According to r2SCAN, Sm₃IrO₇ (Pm, No. 6) has a closest Ir–O contact distance of 1.90 Å and a closest Sm–O contact distance of 2.26 Å.

At the r²SCAN+rVV10 level, Cu₃TaTe₃Se (R3m, No. 160) shows a Se c-axis RMS displacement at 298 K of 0.094 Å and an rms vibrational amplitude of selenium in a direction perpendicular to c at 298 K of 0.106 Å.

At the HSE06 level, BiCoO(PO4) (P21/c) shows a high-frequency dielectric constant ε∞ of 3.69, a RI of 1.92, a birefringence Δn of 0.058, a sub-bandgap reflectance of 0.099 and a clamped-ion polarisability of 11.6 Å³ per formula unit.

At the r2SCAN level, Ba₃SrSb₂O₉ (P1̄, No. 2) shows an electron Fröhlich coupling constant of 3.02, a polaron binding energy for electrons of 126 meV, an effective mass of the electron polaron of 0.82 m_e and an average energy of the polar longitudinal-optic modes of 40 meV.

At the HSE06 + spin-orbit coupling level, YAgSi (P-62m) shows a σ/τ at zero doping and T = 300 K of 31 ×10¹⁸ per Ω m s, a σ/τ at zero doping and T = 600 K of 35 ×10¹⁸ per Ω m s and a σ/τ at zero doping and T = 900 K of 41 ×10¹⁸ per Ω m s.

At the r2SCAN level, Tb₂SiO₄Se (Pbcm, No. 57) shows a maximum phonon wavenumber of 1005 1/cm, a maximum longitudinal phonon frequency at the Gamma point of 997 1/cm, a centroid of the phonon DOS of 368 1/cm, an equivalent Debye temperature for the first phonon frequency moment of 705 K, a width of the largest phonon bandgap of 238 1/cm and an E_ZPE of 68.4 meV/atom.

At the r2SCAN level, SrCuSn2 (Cmcm) shows a pressure derivative of the highest mode frequency of 6.6 cm-1/GPa, a Grüneisen parameter γi of the highest-wavenumber mode of 1.79, a minimum of −∂ln ωi/∂ln V over modes with ωi ≥ 50 cm-1 of 0.9 and a bulk modulus (K) of 55 GPa.

According to r²SCAN+U, ZnNiFe4O8 (R3m) has a single-axis rms displacement u_rms (Zn, 0 K) of 0.040 Å, a single-axis rms displacement u_rms (Ni, 0 K) of 0.038 Å, a single-axis rms displacement u_rms (Fe, 0 K) of 0.039 Å and a single-axis rms displacement u_rms (O, 0 K) of 0.052 Å.